DFT results

A V_Ir⁰ center (5-fold site) in La2TiIr3Si4 (space group No. 115) (30-atom simulation cell) was studied in hybrid DFT (HSE06), where its electronic density of states near the Fermi level (within about 0.4 eV) equals 0.473 states/eV per atom.